Calculated properties

SCAN run on Sc3CoPt2 [P4/mmm], -0.75% biaxial strain in the (001) plane finished: electronic DOS in a window of about ±0.2 eV centered on the Fermi energy = 0.409 states/eV per atom
MS1 run on IrBiSe [P213], +1.6% uniaxial strain along [111], other dimensions held finished: harmonic mean of the directional hole effective masses = 0.343 mₑ
HSE06+D3(BJ) run on monoclinic O [C2/m], pressure: 4.5 GPa finished: calculated energy band gap = 1.70 eV
DFT-PBEsol run on trigonal SrSiVBiO8 [P3] finished: volume = 13.2 Å^3/atom
DFT-PBEsol run on AuGa2PSe2 [I-4m2] (remark: without LO-TO splitting) finished: highest optical phonon frequency at Γ = 344 cm⁻¹
AM05 run on monoclinic Pd2Cs4Te3Se [C2/m], ordering with Cm symmetry, 0% of pairs unlike finished: calculated energy band gap = 1.00 eV
SevenNet-0 (machine-learned potential) run on monoclinic CuAgNi6 [C2/m] finished: B_0 = 177 GPa
DFT-r2SCAN run on tetragonal Co4MnGe6 [I-42m] finished: volume = 14.4 Å^3/atom
DFT-r2SCAN run on tetragonal Pd2NpSi2 [I4/mmm] (remark: not the ground state) finished: E_form = -0.81 eV atom⁻¹
mBEEF run on monoclinic PtSnVSe6 [Cm], FM state finished: electronic DOS in a window of about ±0.4 eV centered on the Fermi energy = 0.433 states/eV per atom, spin polarization near the Fermi level = 39.06 %, largest single-site spin moment (m_max) = 1.804 μB
DFT-HSE06 run on Fe3SnTe2 [P63/mmc] finished: calculated energy band gap = 0.00 eV
DFT-PBEsol run on ScFeC2 [Amm2] finished: volume = 10.3 Å^3/atom